First-principles data

With DFT (LDA), we obtain for InB2N3 (P6_3/m) (remark: doubtful: it includes the strain energy of another functional's geometry) a formation energy of -0.8 eV per atom.